Calculated properties

CdTe (F-43m) with As on 6.25% of the Te sites (9.0×10²⁰ cm⁻³), periodic array of neutral dopants, at the undoped r2SCAN+rVV10 lattice, no spin-orbit coupling | HSE06 on r2SCAN geometries (remark: this method missed its lab check) | doping-induced increase in optical bandgap 0.248 eV | optical effective mass of the valence-band holes 0.604 m₀ | intraband plasma frequency 1.44 eV
ZnTe (F-43m) with 6.25% of the Te atoms replaced by Sb (1.1×10²¹ cm⁻³), periodic array of neutral dopants, at the undoped r2SCAN+rVV10 lattice, no spin-orbit coupling | HSE06 on r2SCAN geometries (remark: this method missed its lab check) | Burstein–Moss shift of the undoped host at the same hole concentration in the rigid-band approximation 0.465 eV | m_opt (pristine host, rigid-band model, equal hole density) 0.533 m₀ | unscreened ħω_p (undoped host, rigid bands, same hole concentration) 1.70 eV
P63mc InN containing 2.0×10²¹ cm⁻³ of C_In substitutional defects (6.25% of In sites), periodic array of neutral dopants, at the undoped r2SCAN lattice, site symmetry m, no spin-orbit coupling | r2SCAN (remark: the same calculation in HSE06 missed its lab check; the host is distorted throughout the cell) | absorption-edge blueshift for the pristine host with as many added electrons and a uniform compensating background 2.300 eV | optical effective mass of the undoped host with the same number of electrons added in a jellium background 0.577 m₀ | unscreened ωp of the jellium-compensated pristine host at equal electron concentration 2.19 eV
heavily doped InSb (F-43m) with 6.25% substitution of In by Si ([Si] = 9.0×10²⁰ cm⁻³), periodic array of neutral dopants, at the undoped r2SCAN+rVV10 lattice, no spin-orbit coupling | LAK on r2SCAN geometries (remark: the same calculation in HSE06 missed its lab check; the sampled k-points may miss some valleys) | absorption-edge blueshift for the pristine host with as many added electrons and a uniform compensating background 1.058 eV | optical effective mass of the undoped host with the same number of electrons added in a jellium background 0.209 m₀ | unscreened ωp of the jellium-compensated pristine host at equal electron concentration 2.44 eV
Zn2SnO4 (P4122) with substitutional W_Sn on 6.25% of Sn sites, 7.7×10²⁰ /cm³, periodic array of neutral dopants, at the undoped r2SCAN lattice, no spin-orbit coupling | TASK on r2SCAN geometries (remark: the same calculation in HSE06 missed its lab check; dopant states pin the Fermi level, so the carrier count is an estimate) | ΔEBM (pristine host, rigid-band model, equal electron density) 0.528 eV | rigid-band conductivity effective mass of the pure host at the same free-electron density 0.358 m₀ | unscreened intraband plasma energy ħω_p of the dopant-free host with the Fermi level rigidly shifted to the same electron density 1.10 eV
heavily doped CdTe (F-43m) with 3.12% substitution of Te by N ([N] = 4.5×10²⁰ cm⁻³), periodic array of neutral dopants, at the undoped r2SCAN+rVV10 lattice, no spin-orbit coupling | TASK on r2SCAN geometries (remark: the same calculation in HSE06 missed its lab check) | Burstein–Moss shift of the undoped host at the same hole concentration in the rigid-band approximation 0.241 eV | m_opt (pristine host, rigid-band model, equal hole density) 0.619 m₀ | unscreened ħω_p (undoped host, rigid bands, same hole concentration) 1.00 eV
Zn2SnO4 (P4122) with 6.25% Zr substitution for Zn (1.5×10²¹ cm⁻³), periodic array of neutral dopants, site beside 6 O, at the undoped r2SCAN lattice, site symmetry 2, no spin-orbit coupling | LAK on r2SCAN geometries (remark: the same calculation in HSE06 missed its lab check; another form is close in energy, and other methods may prefer it) | ΔEBM (pristine host, rigid-band model, equal electron density) 1.902 eV | rigid-band conductivity effective mass of the pure host at the same free-electron density 0.575 m₀ | unscreened intraband plasma energy ħω_p of the dopant-free host with the Fermi level rigidly shifted to the same electron density 2.72 eV
ZnTe (F-43m) with P on 6.25% of the Te sites (1.1×10²¹ cm⁻³), periodic array of neutral dopants, at the undoped r2SCAN+rVV10 lattice, no spin-orbit coupling | LAK on r2SCAN geometries (remark: the same calculation in HSE06 missed its lab check) | Burstein–Moss shift of the undoped host at the same hole concentration in the rigid-band approximation 0.454 eV | m_opt (pristine host, rigid-band model, equal hole density) 0.548 m₀ | unscreened ħω_p (undoped host, rigid bands, same hole concentration) 1.67 eV
MgZnO2 (Pmc21) with 12.5% of the Mg sites occupied by Ga (2.6×10²¹ cm⁻³), ordered alloy, periodic array of neutral dopants, at the undoped r2SCAN lattice, no spin-orbit coupling | LAK on r2SCAN geometries (remark: the same calculation in HSE06 missed its lab check) | ΔEBM (pristine host, rigid-band model, equal electron density) 1.577 eV | rigid-band conductivity effective mass of the pure host at the same free-electron density 0.596 m₀ | unscreened intraband plasma energy ħω_p of the dopant-free host with the Fermi level rigidly shifted to the same electron density 2.47 eV
ZnSe (F-43m) with As on 6.25% of the Se sites (1.4×10²¹ cm⁻³), periodic array of neutral dopants, at the undoped r2SCAN lattice, no spin-orbit coupling | HSE06 on r2SCAN geometries (remark: this method missed its lab check) | Burstein–Moss shift of the undoped host at the same hole concentration in the rigid-band approximation 0.441 eV | m_opt (pristine host, rigid-band model, equal hole density) 0.693 m₀ | unscreened ħω_p (undoped host, rigid bands, same hole concentration) 1.65 eV
GaSb (F-43m) with 6.25% of the Ga atoms replaced by Sn (1.1×10²¹ cm⁻³), periodic array of neutral dopants, at the undoped r2SCAN+rVV10 lattice, no spin-orbit coupling | HSE06 on r2SCAN geometries (remark: this method missed its lab check; the sampled k-points may miss some valleys) | absorption-edge blueshift for the pristine host with as many added electrons and a uniform compensating background 0.650 eV | optical effective mass of the undoped host with the same number of electrons added in a jellium background 0.201 m₀ | unscreened ωp of the jellium-compensated pristine host at equal electron concentration 2.75 eV
Sn-doped InN (P63mc, 1.39% of In sites substituted, 4.5×10²⁰ cm⁻³), periodic array of neutral dopants, at the undoped r2SCAN lattice, no spin-orbit coupling | r2SCAN (remark: the same calculation in HSE06 missed its lab check) | absorption-edge blueshift for the pristine host with as many added electrons and a uniform compensating background 1.351 eV | optical effective mass of the undoped host with the same number of electrons added in a jellium background 0.334 m₀ | unscreened ωp of the jellium-compensated pristine host at equal electron concentration 1.36 eV
InN (P63mc) with Te on 6.25% of the N sites (2.0×10²¹ cm⁻³), periodic array of neutral dopants, at the undoped r2SCAN lattice, no spin-orbit coupling | r2SCAN (remark: the same calculation in HSE06 missed its lab check) | absorption-edge blueshift for the pristine host with as many added electrons and a uniform compensating background 2.300 eV | optical effective mass of the undoped host with the same number of electrons added in a jellium background 0.577 m₀ | unscreened ωp of the jellium-compensated pristine host at equal electron concentration 2.19 eV
germanium (space group Fd-3m) substitutionally doped with zinc to 6.8×10²⁰ atoms/cm³ (1.56 atomic percent), periodic array of neutral dopants, at the undoped r2SCAN lattice, no spin-orbit coupling, conduction band edge taken at L | TASK on r2SCAN geometries (remark: the same calculation in HSE06 missed its lab check) | Burstein–Moss shift of the undoped host at the same hole concentration in the rigid-band approximation 0.974 eV | m_opt (pristine host, rigid-band model, equal hole density) 0.297 m₀ | unscreened ħω_p (undoped host, rigid bands, same hole concentration) 2.52 eV
MgZnO2:W (Pmc2₁, No. 26) with W substituting for 3.12% of the Mg (6.6×10²⁰ cm⁻³), ordered alloy, periodic array of neutral dopants, at the undoped r2SCAN lattice, site symmetry m, no spin-orbit coupling | LAK on r2SCAN geometries (remark: the same calculation in HSE06 missed its lab check; another form is close in energy, and other methods may prefer it) | ΔEBM (pristine host, rigid-band model, equal electron density) 0.746 eV | rigid-band conductivity effective mass of the pure host at the same free-electron density 0.441 m₀ | unscreened intraband plasma energy ħω_p of the dopant-free host with the Fermi level rigidly shifted to the same electron density 1.44 eV
F-doped In2O3 (Ia-3, 4.8×10²⁰ cm⁻³, 1.04% of O sites substituted), periodic array of neutral dopants, at the undoped r2SCAN lattice, no spin-orbit coupling | TASK on r2SCAN geometries (remark: the same calculation in HSE06 missed its lab check) | ΔEBM (pristine host, rigid-band model, equal electron density) 0.768 eV | rigid-band conductivity effective mass of the pure host at the same free-electron density 0.345 m₀ | unscreened intraband plasma energy ħω_p of the dopant-free host with the Fermi level rigidly shifted to the same electron density 1.38 eV
Ge-doped ZnO (P63mc, 2.08% of Zn sites substituted, 8.8×10²⁰ cm⁻³), periodic array of neutral dopants, at the undoped r2SCAN lattice, site symmetry 3m, no spin-orbit coupling | LAK on r2SCAN geometries (remark: the same calculation in HSE06 missed its lab check) | ΔEBM (pristine host, rigid-band model, equal electron density) 1.615 eV | rigid-band conductivity effective mass of the pure host at the same free-electron density 0.520 m₀ | unscreened intraband plasma energy ħω_p of the dopant-free host with the Fermi level rigidly shifted to the same electron density 2.16 eV
MgZnO2 (Pmc21) with Ta on 6.25% of the Mg sites (1.3×10²¹ cm⁻³), ordered alloy, periodic array of neutral dopants, at the undoped r2SCAN lattice, site symmetry 1, no spin-orbit coupling | HSE06 on r2SCAN geometries (remark: this method missed its lab check; another form is close in energy, and other methods may prefer it) | ΔEBM (pristine host, rigid-band model, equal electron density) 1.117 eV | rigid-band conductivity effective mass of the pure host at the same free-electron density 0.488 m₀ | unscreened intraband plasma energy ħω_p of the dopant-free host with the Fermi level rigidly shifted to the same electron density 1.93 eV
heavily Mg-doped GaAlAs2 (P-4m2) with 3.12% substitution on the Ga sublattice (3.4×10²⁰ cm⁻³), ordered alloy, periodic array of neutral dopants, at the undoped r2SCAN lattice, no spin-orbit coupling | LAK on r2SCAN geometries (remark: the same calculation in HSE06 missed its lab check) | doping-induced increase in optical bandgap 0.145 eV | optical effective mass of the valence-band holes 0.514 m₀ | intraband plasma frequency 0.958 eV
MgZnO2 (Pmc21) with Al on 6.25% of the Zn sites (1.3×10²¹ cm⁻³), ordered alloy, periodic array of neutral dopants, at the undoped r2SCAN lattice, no spin-orbit coupling | HSE06 on r2SCAN geometries (remark: this method missed its lab check) | ΔEBM (pristine host, rigid-band model, equal electron density) 1.117 eV | rigid-band conductivity effective mass of the pure host at the same free-electron density 0.488 m₀ | unscreened intraband plasma energy ħω_p of the dopant-free host with the Fermi level rigidly shifted to the same electron density 1.93 eV
GaAlAs2 (P-4m2) with C on 3.12% of the As sites (6.8×10²⁰ cm⁻³), ordered alloy, periodic array of neutral dopants, at the undoped r2SCAN lattice, no spin-orbit coupling | LAK on r2SCAN geometries (remark: the same calculation in HSE06 missed its lab check) | Burstein–Moss shift of the undoped host at the same hole concentration in the rigid-band approximation 0.220 eV | m_opt (pristine host, rigid-band model, equal hole density) 0.498 m₀ | unscreened ħω_p (undoped host, rigid bands, same hole concentration) 1.38 eV
Zn2SnO4 (P4122) with 6.25% Hf substitution for Zn (1.5×10²¹ cm⁻³), periodic array of neutral dopants, site beside 6 O, at the undoped r2SCAN lattice, site symmetry 2, no spin-orbit coupling | HSE06 on r2SCAN geometries (remark: this method missed its lab check; another form is close in energy, and other methods may prefer it) | ΔEBM (pristine host, rigid-band model, equal electron density) 1.940 eV | rigid-band conductivity effective mass of the pure host at the same free-electron density 0.567 m₀ | unscreened intraband plasma energy ħω_p of the dopant-free host with the Fermi level rigidly shifted to the same electron density 2.74 eV
heavily doped CdTe (F-43m) with 6.25% substitution of Cd by Cu ([Cu] = 9.0×10²⁰ cm⁻³), periodic array of neutral dopants, at the undoped r2SCAN+rVV10 lattice, no spin-orbit coupling | r2SCAN (remark: the same calculation in HSE06 missed its lab check) | Burstein–Moss shift of the undoped host at the same hole concentration in the rigid-band approximation 0.386 eV | m_opt (pristine host, rigid-band model, equal hole density) 0.637 m₀ | unscreened ħω_p (undoped host, rigid bands, same hole concentration) 1.40 eV